Simulation summary

| Formula | Symmetry | Functional | Remark | ΔEf [eV/atom] | lab value |
|---|---|---|---|---|---|
| PrZnPO | R-3m | MACE-MPA-0 (machine-learned potential) | - | -1.9 | - |
| PbCdTe2 | Fd-3m | MS2 | doubtful: it includes the strain energy of another functional's geometry | -0.3 | - |
| CdSe2O5 | C2/c | PBE+D3(BJ) | doubtful: it includes the strain energy of another functional's geometry | -0.8 | CdSe2O5 (phase not stated): formation enthalpy = -827.7 kJ/mol, or -1.072 eV/atom (298 K, approximate, derived from dissolution enthalpy, acid solution calorimetry) |
| Pb2NCl | R-3m | PET-MAD-S 1.6 (machine-learned potential) | - | -0.2 | - |
| V6Cu6B | Fd-3m | DFT-PBE | - | 0.1 | - |
| Ba2SrNi6P6 | Immm | DFT-PBE | - | -0.8 | - |
| HfTiS4 | P-4m2 | DFT-PBEsol | - | -1.2 | - |
| Mo3ReS8 | P-6m2 | PBE+D3(BJ) | - | -0.9 | - |
| Sn3Pb3C4Ge2 | P3m1 | PET-MAD-S 1.6 (machine-learned potential) | doubtful: it includes the strain energy of another functional's geometry | 1.0 | - |
| Y2TiAlO6 | Fm-3m | DFT-PBEsol | - | -3.2 | - |
| LuSr2VO6 | P4/mmm | DFT-PBEsol | - | -3.0 | - |
| SrFeCO2 | P4/mmm | DFT-PBEsol | - | -0.8 | - |